RbMoTeO6 (P-31m, No. 162) / DFT (PBEsol) / magnetization M: 0.04 μB per atom
MnCo5Tl6 (Cmmm, No. 65) / optPBE-vdW / magnetization M: 0.61 μB per atom